{"formula": "Ni₅LiGe₃", "sg": "P6₃/mcm, #193", "xc": "DFT-r2SCAN", "net transport spin polarization along the majority-spin direction [%]": 0.00, "smallest principal plasma frequency [eV]": 3.87, "ω_p (maximum over directions) [eV]": 4.68, "resistivity–MFP product [10⁻¹⁶ Ω m²]": 11.5, "(ρλ)_min (best transport axis) [10⁻¹⁶ Ω m²]": 11.1, "highest ρλ among the transport axes [10⁻¹⁶ Ω m²]": 12.3}
{"formula": "ThCr2Si2-type Ir₂YSi₂", "xc": "DFT-r2SCAN", "net transport spin polarization along the majority-spin direction [%]": 0.00, "smallest principal plasma frequency [eV]": 3.86, "ω_p (maximum over directions) [eV]": 5.47, "resistivity–MFP product [10⁻¹⁶ Ω m²]": 16.9, "(ρλ)_min (best transport axis) [10⁻¹⁶ Ω m²]": 12.1, "highest ρλ among the transport axes [10⁻¹⁶ Ω m²]": 21.1}
{"formula": "Al₃CuLa", "sg": "I4mm, #107", "xc": "DFT-r2SCAN", "net transport spin polarization along the majority-spin direction [%]": 0.00, "smallest principal plasma frequency [eV]": 3.77, "ω_p (maximum over directions) [eV]": 4.56, "resistivity–MFP product [10⁻¹⁶ Ω m²]": 20.3, "(ρλ)_min (best transport axis) [10⁻¹⁶ Ω m²]": 19.0, "highest ρλ among the transport axes [10⁻¹⁶ Ω m²]": 23.4}
{"formula": "CaCu2Al5", "sg": "Immm", "xc": "DFT-r2SCAN", "net transport spin polarization along the majority-spin direction [%]": 0.00, "smallest principal plasma frequency [eV]": 4.59, "ω_p (maximum over directions) [eV]": 6.18, "resistivity–MFP product [10⁻¹⁶ Ω m²]": 16.1, "(ρλ)_min (best transport axis) [10⁻¹⁶ Ω m²]": 12.0, "highest ρλ among the transport axes [10⁻¹⁶ Ω m²]": 19.7}
{"formula": "Al₂MgLa₃", "sg": "P3̄m1, #164", "xc": "DFT-r2SCAN", "net transport spin polarization along the majority-spin direction [%]": 0.00, "smallest principal plasma frequency [eV]": 1.79, "ω_p (maximum over directions) [eV]": 2.05, "resistivity–MFP product [10⁻¹⁶ Ω m²]": 38.5, "(ρλ)_min (best transport axis) [10⁻¹⁶ Ω m²]": 37.5, "highest ρλ among the transport axes [10⁻¹⁶ Ω m²]": 40.7}
{"formula": "Al₈NiHf₂", "sg": "P4/mmm, #123", "xc": "DFT-r2SCAN", "net transport spin polarization along the majority-spin direction [%]": 0.00, "smallest principal plasma frequency [eV]": 3.30, "ω_p (maximum over directions) [eV]": 5.23, "resistivity–MFP product [10⁻¹⁶ Ω m²]": 14.9, "(ρλ)_min (best transport axis) [10⁻¹⁶ Ω m²]": 12.7, "highest ρλ among the transport axes [10⁻¹⁶ Ω m²]": 22.7}
{"formula": "Fe4CoAl5", "sg": "P4/mmm", "xc": "DFT-r2SCAN", "net transport spin polarization along the majority-spin direction [%]": 0.00, "smallest principal plasma frequency [eV]": 2.64, "ω_p (maximum over directions) [eV]": 2.85, "resistivity–MFP product [10⁻¹⁶ Ω m²]": 27.8, "(ρλ)_min (best transport axis) [10⁻¹⁶ Ω m²]": 23.9, "highest ρλ among the transport axes [10⁻¹⁶ Ω m²]": 40.9}
{"formula": "Al₅Mn₂", "sg": "P6₃/mmc, #194", "xc": "DFT-r2SCAN", "net transport spin polarization along the majority-spin direction [%]": 0.00, "smallest principal plasma frequency [eV]": 1.92, "ω_p (maximum over directions) [eV]": 2.05, "resistivity–MFP product [10⁻¹⁶ Ω m²]": 40.5, "(ρλ)_min (best transport axis) [10⁻¹⁶ Ω m²]": 36.1, "highest ρλ among the transport axes [10⁻¹⁶ Ω m²]": 43.1}